DFT results

Task: estimate the HSE06 result for SnNi<sub>8</sub> (I4/mmm) (-3% (001) biaxial strain) (remark: doubtful).
Answer: strain energy 23.00 meV per atom and avg. in-plane stress (+ = tension) -10.88 GPa

Q: What does bond-order (force field) give for wurtzite CdSe (P63mc) (-1% uniaxial strain along [1-100])?
A: The strain energy is 0.518 meV per atom and the applied uniaxial stress (σ > 0 for tension) is -0.608 GPa.

Task: estimate the PBEsol result for Ga<sub>2</sub>B<sub>4</sub>As<sub>3</sub>Sb<sub>3</sub> (P3m1) (-1% (0001) biaxial strain).
Answer: strain energy 2.640 meV per atom and avg. in-plane stress (+ = tension) -2.312 GPa

Q: What does SCAN+rVV10 give for C54-TiSi<sub>2</sub> (uniaxial strain ε = +2.4% along [001]) (remark: doubtful)?
A: The strain energy is 9.266 meV per atom.

Q: What does PBEsol give for HgCu<sub>2</sub>SiS<sub>4</sub> (Pc) (+1.5% shear deformation between [001] and [010])?
A: The strain energy is 0.366 meV per atom and the shear stress is 0.415 GPa.

Q: What does rigid-ion Morse (force field) give for rocksalt SrO (+3.6% shear deformation between [001] and [110])?
A: The strain energy is 1.957 meV per atom and the shear stress is 1.024 GPa.

Q: What does r2SCAN give for NbGaF6 (P312) (+0.8% biaxial strain in the (0001) plane) (remark: doubtful: it relaxed to a cell whose proportions differ from the given one's by over 8%)?
A: The strain energy is 0.058 meV per atom and the avg. in-plane stress (+ = tension) is 0.064 GPa.

Task: estimate the r2SCAN result for InScS<sub>2</sub> (R3m) (-1.2% (0001) biaxial strain).
Answer: strain energy 2.570 meV per atom and avg. in-plane stress (+ = tension) -1.375 GPa

Q: What does r2SCAN+D3(BJ) give for KAgF2 (P63/mmc) (+3% biaxial strain in the (11-20) plane, other dimensions held)?
A: The strain energy is 10.34 meV per atom and the avg. in-plane stress (+ = tension) is 3.217 GPa.

Q: What does PET-OMAD-S (machine-learned potential) give for CdCa<sub>4</sub>Ba (P4/mmm) (+1.5% (001) biaxial strain)?
A: The strain energy is 1.178 meV per atom and the avg. in-plane stress (+ = tension) is 0.329 GPa.

Q: What does LDA give for BiSbOS<sub>2</sub> (P4/nmm) (-3% (001) biaxial strain)?
A: The strain energy is 26.06 meV per atom and the avg. in-plane stress (+ = tension) is -7.115 GPa.

Q: What does r2SCAN give for GaAl<sub>3</sub>Fe<sub>2</sub> (C2) (-0.5% (001) biaxial strain)?
A: The strain energy is 0.679 meV per atom and the avg. in-plane stress (+ = tension) is -1.759 GPa.